DFT results

Q: What does r2SCAN + SOC + Boltzmann transport with a constant relaxation time give for Ta2NiSe7 (space group C2/m) (r2SCAN structure, axes b < a < c) (remark: the same calculation in r2SCAN missed its lab check on Hall coefficients for a constant mean free path; without dispersion, so weakly bound layers or chains may lie too far apart; its Fermi surface is small, so slight doping could change this greatly; so anisotropic that a polycrystal's value can lie far from the mean)?
A: The ordinary RH at 295 K (low-field limit, directional average, negative if electron-like) is 52.9 ×10⁻¹⁰ m³/C.